Simulation summary

ordered Na<sub>0.5</sub>Rb<sub>0.5</sub>O in Imm2
functional: HSE06 hybrid DFT
heat of formation: -0.97 eV atom⁻¹

Rb<sub>2</sub>MoCl<sub>4</sub>Br<sub>2</sub> in I4/mmm
functional: DFT-LDA
heat of formation: -1.74 eV atom⁻¹

ZrNi2Ge in P63/mmc
functional: r2SCAN meta-GGA
heat of formation: -0.64 eV atom⁻¹

ordered ZnGePSb<sub>0.5</sub>As<sub>0.5</sub> in P1
functional: WC
heat of formation: -0.11 eV atom⁻¹

ordered In<sub>0.5</sub>Al<sub>0.5</sub>P<sub>0.75</sub>As<sub>0.25</sub> in P-4m2
functional: DFT-LDA
heat of formation: -0.40 eV atom⁻¹

TiCu<sub>2</sub>Ir in Fm-3m
functional: DFT-LDA
heat of formation: -0.15 eV atom⁻¹

gallium phosphide (GaP) in P4<sub>2</sub>/mnm
functional: PET-OMAD-S (machine-learned potential)
heat of formation: -0.32 eV atom⁻¹
experimental value: GaP (zincblende, F-43m): formation enthalpy -102.5 kJ/mol (300 K)

BaSr<sub>2</sub>Pb<sub>3</sub>SeS<sub>5</sub> in Cm
functional: PET-MAD-S 1.6 (machine-learned potential)
heat of formation: -1.57 eV atom⁻¹